Calculated properties

## F/Au(111) with 1.1 F atoms nm⁻² adsorbed on the originally clean surface, removal of one surface atom as Au(g), 0.87 nm² surface cell
r2SCAN+rVV10 results
remark: not checked against measurements; an upper bound
E_removal (easiest site found, any ligands from the surface): 4.37 eV

## reaction Ru(CH2CHCHCH2)(PhEt)* → Ru(CH2CHCHCH)(PhEt)* + H* on Ru(0001) precovered with 7.5 NH per nm², 1.59 nm² cell, PhEt: ethylbenzene
rev-vdW-DF2 results
remark: the layer has a lower arrangement that the search missed; the barrier may be far too high, as the path may not begin at the reactant's lowest pose
ΔZPE‡ (forward): -0.16 eV

## adsorbate-free Ti(0001), Cl atom (bonded to 3 Ti of the surface; one of 2 alike) of reacted HfCl4 (split into Cl2Hf (on Ti) and 2 × Cl (on Ti)), coverage 0.84 × 10¹⁴ cm⁻²
r2SCAN ΔSCF on r2SCAN+rVV10 geometries results
remark: its lab check passed, but had no case like this; other products may be lower
Cl 2p3/2 core-level binding energy (CLBE, Fermi-level reference, aligned to one measured peak): 199.62 eV

## monoclinic HfO2 (space group P21/c), F on O's site next to In on Hf's site, charge +1, spin 1/2, on the O site with 3 Hf at a mean 2.08 Å, about C1 symmetry, nucleus: In with 6 O at 2.09 to 2.31 Å and 1 F at 2.38 Å, part of the defect, 2.2 Å from the atom with the most spin
r2SCAN on HSE06 geometries results
e²Qq/h of ¹¹⁵In: 112 MHz
Voronoi atomic spin population ρ: -0.004 electrons

## MoS2 monolayer in which one upper S atom in 16 is vacant, etch step SF4(g) → F (on 3 Mo) + SF3 (near the surface, with no covalent bond to it) (SF4 breaking its S-F bond), 1.40 nm² surface cell
HSE06-D3(BJ)//r2SCAN+rVV10 results
remark: its k-points omit Γ, so the gap may be too wide
theoretical HOMO–LUMO gap of the thin slab before the step, including surface states: 1.68 eV
pre-reaction highest occupied energy level of the slab with respect to vacuum: -6.28 eV
slab conduction band minimum (CBM) including surface states, relative to vacuum, before reaction: -4.60 eV
theoretical thin-slab band gap including surface states at the transition state: 1.12 eV

## amorphous ternary oxide containing indium and gallium in a mole ratio of 1 to 5, In atom (with a share of the trapped electrons; neighbours O at 2.09, 2.18, 2.23 and 2.42 Å; nearest metal Ga at 2.58 Å; 3.24 Å from the defect) at an O vacancy holding one H (charge -1; as H on metal; the missing O was bonded to 3 Ga; nearest metals Ga at 1.7 Å, Ga at 1.8 Å, Ga at 2.2 Å, In at 3.2 Å and Ga at 3.4 Å)
r2SCAN ΔSCF results
remark: not checked against measurements; a learned potential made the glass; metals trap two of the electrons, and in HSE06 such forms are almost never as stable as charge +1; without the cell's charged background, about 0.2 eV higher per unit of positive charge
In 3d core-level binding energy shift relative to the In average in the defect-free film: -0.28 eV

## a-In–Ga–Zn–O with cation ratio In:Ga:Zn = 1:2:1, O atom (bonded to 2 In and 1 Zn; 3.03 Å from the defect) at an O vacancy (charge +2; the missing O was bonded to 2 In, 1 Ga and 1 Zn; nearest metals In at 2.3 Å, In at 2.5 Å, Ga at 2.5 Å, Zn at 2.5 Å and In at 3.3 Å)
LAK on r2SCAN geometries results
remark: such values missed their lab check; a learned potential made the glass
C_Q(¹⁷O): 4.75 MHz

## zinc blende SiGe (space group F-43m), missing Si atom neighboring Sb incorporated on the Si sublattice, chemically ordered alloy, total spin moment of 1 μ_B in the 0 charge state and 2 μ_B in the -1 charge state
r2SCAN results
remark: the same atoms are lower as another defect; the spin is unsure; such values missed their lab check
luminescence band width at 0 K for capture of an electron by the defect with charge 0: 0.08 eV
emission FWHM at 0 K for hole capture in charge state -1: 0.03 eV

## diamond cubic Si (space group Fd-3m), Zn on a lattice site neighboring Sb on a lattice site, global-minimum configuration found for each charge state
HSE06 results
ΔE_form at ε_vol = -1.5% (hydrostatic), q = -1, EF at VBM: 121 meV
ΔE_form at ε_vol = +1.5% (hydrostatic), q = -1, EF at VBM: -120 meV
change in defect formation energy at -2% biaxial strain in the (001) plane, most favorable orientation, charge state -1, Fermi level at the VBM: 99 meV
change in defect formation energy at +2% biaxial strain in the (001) plane, most favorable orientation, charge state -1, Fermi level at the VBM: -379 meV
strain-induced shift in formation energy for the lowest-energy defect orientation, uniaxial stress along [110], -1% strain, q = -1, EF = E_VBM: -32 meV
strain-induced shift in formation energy for the lowest-energy defect orientation, uniaxial stress along [110], +1% strain, q = -1, EF = E_VBM: -92 meV

## orthorhombic antipolar Hf0.75Zr0.25O2 (space group No. 61, Pbca) containing silicon on 6.25% of its cation sites, zero pressure, one Hf23Zr7Si2O64 SQS
PBEsol results
remark: not checked against measurements
ΔE relative to the polar Pca2_1 phase: 13.4 meV per formula unit

## the reaction SiF3I* → SiF2I* + F* on Co/Si-terminated CoSi2(110)
optB88-vdW//rev-vdW-DF2 results
remark: not checked against measurements
reaction energy with each species adsorbed separately: -0.79 eV

## Mg+W co-substituted rocksalt GaN (cation-site fractions: 6.25% Mg, 2.08% W), zero pressure, one Ga44Mg3WN48 SQS
r2SCAN+rVV10 results
remark: not checked against measurements
unit-cell parameter a: 4.223 Å

## Hf1 O4 Zr1 (space group Cmmm), Gd incorporated on the Hf sublattice
HSE06 results
remark: a lower state may be missing; the host's gap may be too narrow; not checked against measurements; 4f levels left out
(1+/1-) level relative to the valence band maximum: 0.45 eV
(1+/1-) level's depth below the conduction band minimum: 4.91 eV

## a-SiO2 (4.1 OH/nm²), band of the bend of OH bonded to Si (mixed with the antisymmetric Si-O stretch of OH bonded to Si; the 3rd highest in wavenumber of 3 such; one mode per cell) at the reacting site before the step O-H* + (O)2Hf(C5H5)(NMe2)* → (O)3Hf(C5H5)* + HNMe2 (earlier: HfCp(NMe2)3 binds at O-H and loses NMe2 as HNMe2, then the grafted group loses NMe2 as HNMe2 to another O-H), cell area 1.5 nm²
PBEsol results
remark: not checked against measurements; one small patch, and a learned potential made the glass; rough, from few k-points
absolute IR intensity A per cell (E ∥ surface, both directions summed): 100 km/mol

## a-In–Ga–Zn–O with cation ratio In:Ga:Zn = 1:4:1, O atom (bonded to 1 In and 2 Ga; 2.71 Å from the defect) at interstitial H (charge -1; as H on metal; nearest metals In at 1.8 Å, In at 3.0 Å, Ga at 3.1 Å, Ga at 3.2 Å and Ga at 3.2 Å)
HSE06 on r2SCAN geometries results
remark: such values missed their lab check; a learned potential made the glass; usually not the lowest form at this charge; includes a lasting rearrangement of the glass
C_Q(¹⁷O): 6.74 MHz

## Al1 C1 Ta2 (space group P63/mmc), Na incorporated on the Al sublattice
optB86b-vdW on r2SCAN geometries results
remark: not checked against measurements
Na impurity formation energy, referenced to bulk Na and bulk Al: 2.75 eV

## one iridium atom incorporated in MnP-type RhSi at the silicon lattice site 2.6 Å below the (011) surface terminated by silicon, c > a > b cell setting
RPBE on rescaled rev-vdW-DF2 geometries results
remark: the same calculation in rev-vdW-DF2 missed its lab check on pure metals
Ir-for-Si substitution energy vs. solid iridium and silicon: 3.30 eV
segregation energy E_seg with respect to the same type of site at a depth of 4.2 Å (negative if this site is favoured): -0.29 eV

## HCOOH* dissociation to COOH* + H* on CO/Mo(110) with 7.1 CO species/nm², surface cell area 1.12 nm²
rev-vdW-DF2 results
remark: the barrier may be too high, as the path starts above the reactants' lowest state
transition-state C–H bond length for the bond being broken: 1.31 Å
imaginary frequency of the transition state (magnitude, rigid slab): 129 cm^-1
net QTAIM charge on the adsorbate in the transition state: -0.74 e
ΔZPE‡ (forward): -0.12 eV

## CaF2 (space group Fm-3m), He migration by the interstitial mechanism, path: the lowest for long-range travel, charge 0
r2SCAN results
remark: not checked against measurements
Em: 1.55 eV
ΔVm (> 0 if the migration barrier rises under compression): 6.3 Å^3
biaxial strain sensitivity of the activation energy for migration, (001) plane, tension positive, signed minimum over orientations: -55 meV/%
highest slope of migration energy vs. tensile biaxial strain in the (001) plane among hop orientations: -48 meV/%
smallest signed change in migration barrier per unit tensile strain over all orientations, uniaxial stress along [110]: -23 meV/%
maximum strain derivative of the migration barrier over orientations, uniaxial stress along [110] (tensile strain positive): -3 meV/%

## Si3H8* → SiH3SiH2SiH2* + H* step on CsCl-type RuSi(110) with Ru/Si termination and a CO precoverage of 6.2 nm⁻², surface cell area 0.97 nm²
rev-vdW-DF2 results
transition-state Si–H bond length for the bond being broken: 3.22 Å
imaginary frequency of the transition state (magnitude, rigid slab): 387 cm^-1
net QTAIM charge on the adsorbate in the transition state: -0.22 e
ΔZPE‡ (forward): -0.02 eV

## Hf(NMe2)4 adsorbed on GaN(10-10), with one NH2 on each top Ga and one H on each top N, molecular adsorption, coverage 1.01 nm⁻²
HSE06-D3//r2SCAN+rVV10 results
remark: not checked against measurements
adsorption energy (negative if bound): -1.25 eV

## Be+Ti co-substituted rocksalt GaN (cation-site fractions: 4.17% Be, 4.17% Ti), zero pressure, one Ga44Be2Ti2N48 SQS
HSE06 on r2SCAN+rVV10 geometries results
remark: not checked against measurements
highest occupied level relative to that of the wurtzite phase, aligned at the anions: 0.13 eV
LUMO level relative to the wurtzite phase's LUMO, aligned at the anions: -1.11 eV

## rutile GeO2 (space group P42/mnm), Sb incorporated on the Ge sublattice neighboring As incorporated on the Ge sublattice, charge 0, atom: Sb with 6 O at 1.91 to 1.97 Å, part of the defect
HSE06 ΔSCF on r2SCAN geometries results
remark: such values missed their lab check, which had only other elements
Sb 3d BE shift referenced to the antimony-on-germanium defect with charge +1: -0.74 eV

## C (space group Fd-3m), S on C's site, charge -1, spin 1/2, about C2v symmetry, nucleus: C with 4 C at 1.54 to 1.55 Å, 4.57 Å from the atom with the most spin, mean of 2 alike
PBEsol on HSE06 geometries results
remark: probably depends on the cell's size
carbon-13 contact hyperfine coupling: 18.5 MHz
anisotropic ¹³C HFC A_aniso (A∥ = A_iso + 2A_aniso): -0.12 MHz
Voronoi atomic spin population ρ: 0.005 electrons

## amorphous In-Ga-Zn oxide (In:Ga:Zn = 2:3:1), O atom (bonded to 3 Ga; 3.60 Å from the defect) at interstitial H (charge -1; as a hydroxyl; nearest metals In at 2.3 Å, Ga at 2.5 Å, Ga at 2.6 Å, Ga at 2.7 Å and Zn at 3.0 Å)
HSE06 on r2SCAN geometries results
remark: such values missed their lab check; a learned potential made the glass; metals trap two of the electrons, and in HSE06 such forms are almost never as stable as charge +1; includes a lasting rearrangement of the glass
C_Q(¹⁷O): 4.77 MHz

## hydroxylated hexagonal La2O3(0001), with 10.0 OH per nm², reaction O-H* + Ta(NMe2)5 → O-Ta(NMe2)4* + HNMe2 (first ligand exchange), 1.20 nm² cell
r2SCAN+rVV10 results
remark: not checked against measurements
reactant adsorption energy (negative if bound): -1.30 eV
ΔE_rxn from the separated reactants to the separated products: -1.69 eV
energy of reaction from isolated reactants to isolated products, at the best site identified: -1.82 eV
reaction energy to the adsorbed product state, referenced to the separated reactants, before desorption: -2.03 eV
energy of desorption of the gaseous product: 0.34 eV

## hydroxylated α-Al2O3(1-102), with 4.1 terminal OH and 4.1 bridging OH per nm², Cl atom (in Cl3Si; bonded to Si; one of 3 alike) of reacted SiCl4 (split into Cl3Si (on O) and Cl (on Al)), coverage 0.82 per nm²
r2SCAN+rVV10 results
remark: other products may be lower
Cl–Si bond length: 2.01 Å
vertical position with respect to the top non-H surface atom prior to adsorption: 1.7 Å

## gaseous InCl3(PMe3), name: trichloro(trimethylphosphine)indium
binary-encounter-Bethe (BEB) theory on G0W0 levels//ωB97X-D3(BJ) results
remark: not checked against measurements
electron-impact total ionization cross section (TICS) at 12 eV: 0.925 Å²
electron-impact total ionization cross section (TICS) at 15 eV: 4.32 Å²
electron-impact total ionization cross section (TICS) at 20 eV: 10.6 Å²
electron-impact total ionization cross section (TICS) at 30 eV: 19.2 Å²
electron-impact total ionization cross section (TICS) at 50 eV: 26.0 Å²
electron-impact total ionization cross section (TICS) at 70 eV: 27.2 Å²

## clean (0001) surface of cobalt, recoil ejection of Co from the surface, E_recoil = 6.708 eV, directed along the outward normal, on the topmost Co (9 Co–Co bonds to the slab), A_cell = 0.63 nm², T = 0 K, single run
r2SCAN molecular dynamics results
height of the Co atom above its initial position at 108.7 fs: 3.52 Å
height of the Co atom above its initial position at 140.84 fs: 4.05 Å
height of the Co atom above its initial position at 175.39 fs: 4.53 Å

## 4H-SiC(0001), with one OH on each top Si atom, ordered monolayer of the aminosilane C10H16F9NSi (O-H* + R-SiMe2(NMe2) → O-SiMe2R* + HNMe2, R = 1H,1H,2H,2H-perfluorohexyl), 2.44 molecules per nm², 1 per cell
rev-vdW-DF2 results
remark: on the hexagonally stacked one of this polytype's two terraces
gauche defect count of the molecular tails: 0 per cell
mean number of surface anchoring bonds: 1 per molecule
adsorbate–surface Si–O bond length: 1.68 Å

## the reaction Ru(chd)(CO)3* → Ru(cyclo[CH2CHCHCHCHCH])(CO)3* + H* on Al/Ru-terminated RuAl(110), chd: 1,3-cyclohexadiene
optB88-vdW//rev-vdW-DF2 results
remark: this method puts whole depositions too far uphill; a ligand is bound by another atom than usual
reaction energy with each species adsorbed separately: -0.22 eV

## the gas-phase abstraction Cu(P(CH3)3)Cp + OH → Cu(P(CH2)(CH3)2)Cp + H2O
transition-state theory with Eckart tunneling on r2SCAN-D4//ωB97X-D3(BJ) results
remark: not checked against measurements; in ωB97M-V at 300 °C it's limited by collisions, so only an upper bound; overstated, as the saddle lies below the reactants
log₁₀ of the rate coefficient in cm³ molecule⁻¹ s⁻¹ at 100 °C in the high-pressure limit: -9.3
log₁₀ of the rate coefficient in cm³ molecule⁻¹ s⁻¹ at 200 °C in the high-pressure limit: -9.2
log₁₀ of the rate coefficient in cm³ molecule⁻¹ s⁻¹ at 300 °C in the high-pressure limit: -9.2
log₁₀ of the rate coefficient in cm³ molecule⁻¹ s⁻¹ at 400 °C in the high-pressure limit: -9.1